When Zn4CuSc5 [P4/mmm] is calculated with r2SCAN, the imaginary dielectric function ε2 (interband only) at 0.5 eV is 22, the imaginary dielectric function ε2 (interband only) at 0.75 eV is 7.5, the imaginary dielectric function ε2 (interband only) at 1 eV is 5.9, the imaginary dielectric function ε2 (interband only) at 1.25 eV is 13, the imaginary dielectric function ε2 (interband only) at 1.5 eV is 17 and the imaginary dielectric function ε2 (interband only) at 2 eV is 14.